## Au/Re(0001) (single adatom)
r2SCAN+rVV10 results
distance to the closest Re atom at the transition state for the easiest surface hop: 2.65 Å
height h at the TS of the most favorable hop, above the top atom of the clean surface: 2.26 Å
Bader partial charge at the lowest-barrier hop's transition state: -0.34 e
adatom local spin magnetic moment, magnitude, by Hirshfeld analysis at the saddle of the minimum-barrier hop: 0.00 μ_B